Computed values

ωB97X-D3(BJ) predicts that gaseous Si(vinyl)2⁺ (doublet, cation of: divinylsilicon) has a central atom–ligand distance d(Si–C) of 1.807 Å and an angle between two Si–C bonds of 123 °.